Y6FeTe2 (space group P-62m), Se_Te center, 1 out of 6; PBEsol+DMFT; highest long-lived on-site d-electron moment in the paramagnetic (PM) phase 0.844 μ_B; max. d-shell μ_inst 2.033 μ_B